Relaxed structures from a DFT study of W(NtBu)2(NMe2)2 adsorbed on amorphous Al2O3 with 7.2 F per nm²

They can include metastable forms and reference structures, such as a clean host or a free molecule. Learned potentials proposed many of the starting structures, and made any amorphous part.

A slab (Al72C12F16H42N4O106W), relaxed in r2SCAN+rVV10 with the first 104 atoms held:
253
Lattice="14.9465 0 0 -0.4733 14.8365 0 0 0 35" pbc="T T F"
H 10.179 3.767 5
H 2.469 11.185 5
H 1.038 0.044 5.199
H 8.275 7.462 5.199
H 3.041 3.541 5.731
H 10.277 10.959 5.731
O 0.355 0.411 5.761
O 10.582 3.503 5.829
O 7.592 7.829 5.761
O 2.872 10.921 5.829
H 12.92 3.476 6.071
H 5.21 10.895 6.071
O 3.419 3.941 6.52
O 10.655 11.36 6.52
H 5.532 0.909 6.611
H 12.769 8.327 6.611
O 12.959 4.206 6.703
H 6.51 6.627 6.696
O 5.249 11.624 6.703
H 13.746 14.045 6.696
O 0.907 3.279 6.923
O 9.609 5.759 6.856
O 8.144 10.697 6.923
O 1.899 13.177 6.856
O 2.869 1.349 7.008
O 5.553 1.782 7.013
O 10.105 8.767 7.008
O 12.79 9.2 7.013
O 9.796 0.95 7.106
Al 0.861 1.464 7.097
Al 9.611 2.621 7.104
O 7.967 3.343 7.13
Al 11.228 4.802 7.081
O 2.086 8.368 7.106
Al 8.097 8.883 7.097
Al 1.901 10.039 7.104
O 0.257 10.761 7.13
Al 3.518 12.22 7.081
O 6.423 5.827 7.281
O 13.659 13.245 7.281
Al 8.091 5.105 7.485
Al 0.382 12.523 7.485
Al 4.02 2.601 7.626
O 11.853 6.381 7.639
Al 11.257 10.019 7.626
O 4.143 13.8 7.639
O 14.057 1.818 7.656
O 6.348 9.236 7.656
Al 2.06 4.405 7.78
Al 10.14 7.227 7.85
Al 9.296 11.824 7.78
Al 2.43 14.646 7.85
Al 14.329 3.701 7.858
Al 6.62 11.12 7.858
O 3.364 5.818 8.201
O 10.601 13.236 8.201
Al 6.812 2.434 8.336
O 10.482 3.667 8.326
Al 14.049 9.853 8.336
O 2.772 11.086 8.326
Al 10.332 0.011 8.432
O 1.192 0.202 8.424
Al 2.622 7.429 8.432
O 8.428 7.62 8.424
O 5.396 3.583 8.509
O 0.506 5.039 8.528
Al 5.085 5.312 8.5
O 12.633 11.001 8.509
O 7.743 12.458 8.528
Al 12.322 12.73 8.5
O 2.82 3.28 8.972
O 10.057 10.698 8.972
Al 12.64 7.015 9.114
Al 4.93 14.433 9.114
O 6.635 0.832 9.174
Al 13.199 1.683 9.16
O 8.344 5.219 9.245
O 13.872 8.251 9.174
Al 5.489 9.102 9.16
O 0.634 12.637 9.245
O 11.574 0.961 9.329
O 3.864 8.38 9.329
O 13.266 3.426 9.36
O 5.556 10.844 9.36
O 3.74 0.205 9.503
O 10.977 7.623 9.503
O 8.234 2.634 9.619
O 0.524 10.053 9.619
Al 7.493 6.851 9.739
O 1.411 7.275 9.674
Al -0.216 14.27 9.739
O 8.648 14.694 9.674
Al 9.451 3.925 9.782
Al 1.741 11.344 9.782
O 5.783 6.028 9.955
O 13.02 13.446 9.955
O 13.334 5.786 10.122
O 5.624 13.205 10.122
Al 0.323 5.853 10.183
Al 7.559 13.271 10.183
O 14.385 0.993 10.252
O 6.675 8.411 10.252
Al 7.978 1.094 10.604
Al 0.268 8.512 10.604
Al 2.634 3.568 10.677
Al 12.523 4.33 10.687
Al 9.871 10.991 10.686
Al 4.818 11.755 10.71
O 10.738 4.409 10.889
O 3.046 11.819 10.872
Al 2.874 0.299 11.049
Al 11.031 0.935 11.047
Al 10.112 7.736 11.043
Al 3.321 8.357 11.038
O 1.094 4.446 11.207
O 8.532 6.929 11.228
O 8.332 11.87 11.218
O 0.808 14.367 11.23
O 9.529 1.711 11.54
O 2.765 2.003 11.457
O 1.823 9.123 11.525
O 9.964 9.426 11.48
O 3.97 4.281 11.644
O -0.039 7.121 11.647
O 7.216 14.527 11.638
O 12.348 1.995 11.669
Al 5.179 5.691 11.675
O 4.634 9.415 11.655
O 11.194 11.692 11.676
Al 12.423 13.102 11.696
Al 13.995 1.228 11.912
Al 6.267 8.658 11.901
O 3.697 6.891 11.971
O 10.935 14.314 11.992
O 11.168 6.808 12.11
O 3.47 14.219 12.122
O 5.446 1.956 12.242
O 6.668 4.782 12.302
O 12.581 9.35 12.329
O 13.876 12.167 12.348
O 12.677 4.547 12.506
O 4.964 11.963 12.534
O 6.18 7.081 12.59
O 13.437 14.484 12.598
Al 10.839 5.001 12.697
Al 7.777 6.26 12.746
F 1.382 12.371 12.724
Al 3.155 12.431 12.736
Al 0.099 13.641 12.774
O 14.386 2.576 12.945
Al 3.737 2.842 12.912
F 9.082 5.013 12.935
O 6.691 9.977 12.933
Al 6.409 3.215 13.034
Al 0.691 3.86 12.962
Al 10.942 10.239 12.954
Al 7.899 11.285 12.963
Al 4.908 0.485 13.127
Al 13.608 10.599 13.072
Al 12.076 7.871 13.226
Al 9.395 2.148 13.282
Al 1.684 9.571 13.255
Al 4.789 10.275 13.326
Al 12.502 2.823 13.366
Al 0.196 7.056 13.384
Al 7.426 14.392 13.367
O 10.749 3.228 13.478
O 3.028 10.63 13.491
O 7.783 2.456 13.645
O 0.025 9.711 13.554
O 2.097 3.142 13.662
Al 3.44 7.173 13.708
O 9.292 10.549 13.703
Al 10.652 14.59 13.729
O 0.044 5.29 13.776
O 7.282 12.681 13.838
O 9.467 0.373 13.86
O 1.79 7.795 13.856
O 3.728 1.39 14.012
F 5.015 3.659 14.025
O 8.652 7.201 14.05
O 13.473 7.163 14.034
O 1.009 14.57 14.033
O 5.767 14.592 13.975
Al 13.149 5.391 14.11
F 4.439 8.572 14.146
O 10.885 8.776 14.102
F 12.226 11.043 14.089
F 12.129 1.159 14.176
O 11.318 5.749 14.371
Al 5.429 12.855 14.453
O 3.546 13.074 14.479
Al 2.031 1.416 14.608
F 3.828 5.923 14.691
Al 9.196 8.892 14.667
F 11.01 13.317 14.693
F 5.338 11.059 14.842
F 13.023 3.773 14.86
Al 9.788 6.266 15.137
F 0.894 12.269 15.232
Al 2.007 13.567 15.312
F 0.793 1.968 15.608
F 8.043 9.426 15.764
F 9.027 4.985 15.854
F 2.741 0.36 16.016
H 2.541 8.879 16.03
F 9.944 7.64 16.152
H 7.772 13.044 16.345
H 6.921 0.243 16.412
H 1.7 10.415 16.358
N 5.65 13.108 16.425
H 5.157 0.173 16.494
H 4.953 8.723 16.497
H 7.023 11.475 16.598
C 2.401 9.683 16.758
C 5.602 14.537 16.843
C 6.954 12.532 16.86
N 3.682 10.304 17.05
H 0.204 14.712 16.954
H -0.324 13.014 17.102
N 2.444 12.996 17.294
C 4.725 9.335 17.373
W 4.047 12.15 17.423
C 0.112 13.861 17.631
H 1.98 9.228 17.663
H 5.654 9.832 17.662
H 7.084 12.66 17.935
H 5.659 14.614 17.933
H 4.404 8.679 18.191
H 2.62 0.691 18.337
C 1.442 13.48 18.295
H 14.366 14.167 18.417
H 0.762 11.473 18.742
C 2.017 14.695 19.026
N 4.591 12.213 19.076
C 1.162 12.338 19.275
H 2.979 14.45 19.475
H 1.805 0.167 19.818
H 6.927 11.162 19.838
H 2.071 12.04 19.794
H 0.424 12.655 20.014
H 4.869 9.777 20.243
H 6.925 12.892 20.236
C 4.984 11.935 20.438
C 6.515 11.918 20.509
H 3.35 10.533 20.754
C 4.436 10.567 20.857
H 4.805 14.01 21.05
H 3.354 13.045 21.363
C 4.444 13.029 21.364
H 6.833 11.686 21.527
H 4.689 10.371 21.901
H 4.785 12.846 22.385
